compound  system  method  kinetic energy of the fragment of 1 Ru and 1 Cl along the normal (at 15.41 fs) [eV]  kinetic energy of the fragment of 1 Ru and 1 Cl along the normal (at 31.72 fs) [eV]  kinetic energy of the fragment of 1 Ru and 1 Cl along the normal (at 49.36 fs) [eV]  kinetic energy of the fragment of 1 Ru and 1 Cl along the normal (at 69.58 fs) [eV]  kinetic energy of the fragment of 1 Ru and 1 Cl along the normal (at 91.24 fs) [eV]  kinetic energy of the fragment of 1 Ru and 1 Cl along the normal (at 118.25 fs) [eV]
pristine Ru(0001) after an uptake of 5.3 Cl atoms nm⁻²  recoil ejection of RuCl from the surface, kick along the outward normal to the group fragment of 1 Ru and 1 Cl as a whole with ligands that it shared with its neighbours, which has 9 Ru-Ru and 2 Cl-Ru bonds to the surface and whose Ru lies 1.96 Å below the highest atom, 0.76 nm² cell at 0 K, one trajectory after a recoil of 9.321 eV  r2SCAN molecular dynamics  7.98  6.51  5.18  3.88  2.80  1.84